DFT results

With MACE-MPA-0 (machine-learned potential), we obtain for Cd7In3O2 in Cmmm a lowest optical phonon at the zone centre (negative if imaginary) of -161.0 cm⁻¹. Calculations on Cu₂HgSiSTe₃ in Cm with r2SCAN yield a lowest optical phonon at the zone centre (negative if imaginary) of 26.32 cm⁻¹. Calculations on Mg2PdH4 in I4/mmm with PET-MAD-S 1.6 (machine-learned potential) yield a lowest optical phonon at the zone centre (negative if imaginary) of 134.2 cm⁻¹. Calculations on WNi4Ag3 in I4/mmm with PET-OMat-S (machine-learned potential) yield a lowest optical phonon at the zone centre (negative if imaginary) of 92.43 cm⁻¹. With PET-OMat-S (machine-learned potential), we obtain for PtCu₃Al₆ in P3m1 a lowest optical phonon at the zone centre (negative if imaginary) of 67.46 cm⁻¹. Calculations on Ba2CuB2O6 in R-3m with MACE-MPA-0 (machine-learned potential) yield a lowest optical phonon at the zone centre (negative if imaginary) of -28.10 cm⁻¹. Calculations on Cu3NO3Se in R3c with PBEsol yield a lowest optical phonon at the zone centre (negative if imaginary) of 36.60 cm⁻¹. With PET-OMat-S (machine-learned potential), we obtain for LaRu₁₂ in I4/mmm a lowest optical phonon at the zone centre (negative if imaginary) of -59.33 cm⁻¹. With MACE-MPA-0 (machine-learned potential), we obtain for Mn₄CdGaC₂ in P6̄m2 a lowest optical phonon at the zone centre (negative if imaginary) of 58.03 cm⁻¹. Calculations on Ca3Sc2O6 in I4/mmm with PBEsol yield a lowest optical phonon at the zone centre (negative if imaginary) of -108.1 cm⁻¹, a mean electronic relative permittivity of 4.149, a long-wavelength refractive index (mean over directions) of 2.037 and a birefringence (extraordinary less ordinary index) of -0.008. Calculations on ScTiRu in Pmmm with PET-OMat-S (machine-learned potential) yield a lowest optical phonon at the zone centre (negative if imaginary) of 88.05 cm⁻¹. Calculations on ferrocene (C₁₀H₁₀Fe) in P2₁/c (at p = 4 GPa) with HSE06+D3(BJ) yield a lowest optical phonon at the zone centre (negative if imaginary) of 68.72 cm⁻¹. Calculations on C₆H₁₁NSe₅ in P1 with rVV10 yield a lowest optical phonon at the zone centre (negative if imaginary) of 30.52 cm⁻¹. With PBEsol, we obtain for MnFeHfSi₂ in I4̄m2 a lowest optical phonon at the zone centre (negative if imaginary) of 136.9 cm⁻¹. With PBEsol, we obtain for PuSi3 in Pm-3m (remark: not the ground state) a lowest optical phonon at the zone centre (negative if imaginary) of 166.0 cm⁻¹. Calculations on Ti₆Sn₂As in P6̄2m with PET-MAD-S 1.6 (machine-learned potential) yield a lowest optical phonon at the zone centre (negative if imaginary) of 97.85 cm⁻¹. With PET-OMat-S (machine-learned potential), we obtain for GaAl2BN4 in Imm2 a lowest optical phonon at the zone centre (negative if imaginary) of -88.64 cm⁻¹. Calculations on Ga2PAs in Cm (+3% biaxial strain in the (010) plane) with r2SCAN yield a lowest optical phonon at the zone centre (negative if imaginary) of 72.54 cm⁻¹. With PET-OMat-S (machine-learned potential), we obtain for LaGa₂ in P6/mmm (-2% uniaxial strain parallel to [11̄00]) a lowest optical phonon at the zone centre (negative if imaginary) of 52.86 cm⁻¹. With SevenNet-l3i5 (machine-learned potential), we obtain for LuBiAl₂O₆ in P4/mmm a lowest optical phonon at the zone centre (negative if imaginary) of -260.5 cm⁻¹. Calculations on Zr3RhFe2Al3 in P-62m with PBEsol yield a lowest optical phonon at the zone centre (negative if imaginary) of 126.4 cm⁻¹. Calculations on SiO₂ in P2₁/c ((001)-plane biaxial strain: -3%) with r2SCAN (remark: doubtful) yield a lowest optical phonon at the zone centre (negative if imaginary) of 29.74 cm⁻¹. Calculations on H₈NC₃Cl in P2₁/c (+2.4% uniaxial strain parallel to [010]) with r2SCAN+D3(BJ)-ATM yield a lowest optical phonon at the zone centre (negative if imaginary) of 32.31 cm⁻¹, a mean electronic relative permittivity of 2.476 and a long-wavelength refractive index (mean over directions) of 1.574. With SevenNet-0 (machine-learned potential), we obtain for GdAuOSe in P4/nmm a lowest optical phonon at the zone centre (negative if imaginary) of -82.10 cm⁻¹.